First-principles data

When an Al atom (bonded to 4 O at 1.70 to 1.79 Å; bonded to the added O; 2.8 Å into the amorphous Al2O3 from the electrode's outer plane) at interstitial O (1.7 Å into the amorphous Al2O3 from the electrode's outer plane) in a stack of amorphous Al2O3 film with TiN(001) top and bottom electrodes and 5.2 × 10¹⁴ cm⁻² of extra oxygen is calculated with r2SCAN ΔSCF (remark: atoms' shifts narrowly missed their lab check; one small model of the interface; the stack has a lower, rebuilt form; includes a wider rearrangement of the stack; atoms move off their sites; the oxide's binding energies are probably too high), the Al 2p core-electron binding energy (CEBE) from the Fermi level, with one-line calibration to experiment is 73.37 eV.

When an added Al atom (bonded to 1 O at 1.81 Å and 3 N at 1.84 to 1.93 Å; 0.3 Å outside the electrode's outer plane) at Al on Ta's site (0.3 Å outside the electrode's outer plane) in a stack of monoclinic HfO2(001) slab confined between the (001) faces of two TaN electrodes is calculated with r2SCAN ΔSCF (remark: atoms' shifts narrowly missed their lab check; one small model of the interface; the stack has a lower, rebuilt form; includes a wider rearrangement of the stack; the oxide's binding energies are probably too high), the Al 2p core-electron binding energy (CEBE) from the Fermi level, with one-line calibration to experiment is 74.19 eV.

We ran r2SCAN ΔSCF on HSE06 geometries on an added Al atom (bonded to 4 O at 1.74 to 1.84 Å; 1.2 Å into the orthorhombic Hf0.5Zr0.5O2 from the interface) at an O vacancy with 2 Al in place of Hf and Zr beside it (charge -2; 1.0 Å into the orthorhombic Hf0.5Zr0.5O2 from the interface) in a stack of orthorhombic-phase (100) Hf0.5Zr0.5O2 on top of a-SiO2 (remark: atoms' shifts narrowly missed their lab check; one small model of the interface; the alloy is an ordered stand-in) and found that its core-level Al 2p binding energy (from the valence band maximum of orthorhombic Hf0.5Zr0.5O2, calibrated to one measured line) is 71.65 eV.